Calculated properties

Compound & Space group & System & Functional & Volume [A^3/atom] \\
\hline
SnGeSi$_{8}$ & R3m & - & PBE & 22.1 \\
BaSnHf$_{2}$O$_{6}$ & P4/mmm & at a pressure of 5 GPa & PET-OMat-S (machine-learned potential) & 14.1 \\
In2Al2PSbAs2 & C2 & - & PET-OMAD-S (machine-learned potential) & 26.0 \\
Li$_{2}$MnCoAs$_{2}$ & P$\bar{4}$m2 & -1.6% [100] uniaxial strain & MACE-MPA-0 (machine-learned potential) & 14.9 \\
Cd$_{5}$S$_{2}$SeTe$_{2}$ & R3m & ε$_{biax}$ = +1% in the (0001) plane & Stillinger-Weber (force field) & 29.2 \\
HfTi6N7 & I4/mmm & - & LDA & 9.5 \\
ZrWSi$_{4}$ & F222 & - & MS2 & 14.8 \\
PbSc$_{2}$B$_{2}$O$_{7}$ & R32 & -2% [0001] uniaxial strain & PET-OMAD-S (machine-learned potential) & 16.5 \\
Y$_{2}$NF$_{2}$Br & P$\bar{6}$m2 & at a pressure of 3 GPa & PET-OMAD-S (machine-learned potential) & 16.8 \\
HgMgSeTe & R3m & - & LDA & 29.8 \\
PdPt$_{2}$Te$_{3}$ & Cmc2$_{1}$ & ε$_{biax}$ = +1% in the (001) plane & PBE & 22.6 \\
NbSTe & R3m & - & PBE+D3(BJ) & 21.6 \\
HfTaN2 & P-6m2 & - & LAK & 11.5 \\
BaAl2HfO6 & I-42m & - & MACE-MPA-0 (machine-learned potential) & 11.1 \\
In3As2Sb & P1 & +2.25% biaxial strain in the (010) plane & PET-OMat-S+D3(BJ) (machine-learned potential) & 31.5 \\
ZrTaNbSi6 & P2 & - & PET-OMAD-S (machine-learned potential) & 14.9 \\